First-principles data

compound, space group, case, functional, remark, isotropic ²⁹Si hyperfine coupling a [MHz], axial ²⁹Si hyperfine coupling b (A∥ = a + 2b) [MHz]
4H-SiC, P63mc, "As on Si's site next to Cl on C's site, 4H polytype, charge +1, spin 1/2, on the hexagonal site of C and the hexagonal site of Si, about Cs symmetry, nucleus: Si with 4 C at 1.89 to 1.90 Å, 2.65 Å from the atom with the most spin", r²SCAN on HSE06 geometries, the isotropic part lacks core polarization, 2.63, -1.31
Si, -, "complex formed by substitutional gold and vanadium in an interstitial position, charge 0, spin 1, about C3v symmetry, nucleus: Si with 4 Si at 2.33 to 2.36 Å, 4.79 Å from the atom with the most spin, mean of 3 alike", DD-PBE0 on HSE06 geometries, the isotropic part lacks core polarization, -15.5, -0.52
quartz (O₂Si), P3₂21, "Os(Si) center, charge +2, spin 1, about C2 symmetry, nucleus: Si with 4 O at 1.58 to 1.74 Å, 3.25 Å from the atom with the most spin, mean of 2 alike", r²SCAN on HSE06 geometries, the ground state is unsure; the isotropic part lacks core polarization, -6.29, -1.08